Ni(111) (clean surface), surface Ni atom (bonded to 9 Ni, and to O and C of the adsorbate; 0.1 Å above the adsorbate-free surface's top heavy atom; one of 2 alike) beside reacted Mo(CO)6 (split into C5MoO5 (on Ni) and CO (on Ni)), coverage 1.20 per nm²
functional: r2SCAN ΔSCF on r2SCAN+rVV10 geometries
remark: its lab check passed, but had no case like this; other products may be lower; about the mean of a spin-split line
Ni 2p3/2 CLS relative to the substrate component: -0.21 eV
Ni 2p3/2 core-level shift excluding final-state screening, relative to the same line of the substrate: -0.18 eV
screening component of the substrate-referenced nickel 2p3/2 binding-energy shift: -0.03 eV